Calculated properties

crystal	symmetry	system	experiment	functional	computed band gap [eV]
PtNi₇	P-6m2, no. 187	same cell size and shape as CoNi₇	-	HSE06	0.00
Ge2SeTe	Pmn21	-	-	HSE06	0.81
wurtzite AlN	P63mc	+3% shear strain between [1-100] and [11-20]	unstrained AlN (wurtzite, P63mc): band gap = 6.02 eV (298 K)	HSE06	5.61
YNi₂O₆	P-31m, no. 162	-	-	LDA	0.00
Sc₂C	P-3m1, no. 164	-	-	OFR2	0.00
SrCu₂SiSe₄	I222, no. 23	-	-	r2SCAN	0.66
Ga₄Al₄TeSe₇	P3m1, no. 156	-	-	DD-r²SCANH	1.69
Cd₆S₅Te	R3, no. 146	+1% uniaxial strain parallel to [1-100]	-	EV93	1.56